Computed values

Pd2PtAg2Au2 (space group C2/m) by r2SCAN -> states at the Fermi level 0.44 per eV per atom
Eu$_{2}$Rh$_{5}$B$_{4}$ (space group Fmmm) by r2SCAN -> states at the Fermi level 0.46 per eV per atom
Sc$_{5}$Al$_{2}$As (space group I4/mcm) by r2SCAN -> states at the Fermi level 0.61 per eV per atom
Ti$_{3}$WB$_{4}$ (space group Pm) by r2SCAN -> states at the Fermi level 0.38 per eV per atom
Ag3As (space group I4/mmm) by r2SCAN -> states at the Fermi level 0.26 per eV per atom
Sb3O2S2 (space group C2/m) by r2SCAN+rVV10 -> states at the Fermi level 0.26 per eV per atom
CaLaAu$_{2}$Zn$_{2}$ (space group P$\bar{3}$m1) by r2SCAN -> states at the Fermi level 0.61 per eV per atom
Sr$_{2}$Pt$_{3}$ZnAs$_{4}$ (space group P$\bar{4}$m2) by r2SCAN -> states at the Fermi level 0.24 per eV per atom
MgIr$_{3}$Al$_{2}$ (space group Cmmm) by r2SCAN -> states at the Fermi level 0.17 per eV per atom
CuMnHfS$_{4}$ (space group Imma) by r2SCAN -> states at the Fermi level 0.084 per eV per atom
Hf$_{2}$Ti$_{2}$C$_{3}$ (space group C2/m) by r2SCAN -> states at the Fermi level 0.34 per eV per atom
LaRhGa (space group Pnma) by r2SCAN -> states at the Fermi level 0.51 per eV per atom
Ti4Mo3Zn (space group Pmmm) by r2SCAN -> states at the Fermi level 1.09 per eV per atom
Ca3Ga3Ge3O14 (space group P321) by r2SCAN -> states at the Fermi level 0.32 per eV per atom
Y$_{6}$RhSn$_{2}$ (space group P$\bar{6}$2m) by r2SCAN -> states at the Fermi level 0.73 per eV per atom
Ta$_{5}$Nb$_{2}$ (space group I4/mmm) by r2SCAN -> states at the Fermi level 1.29 per eV per atom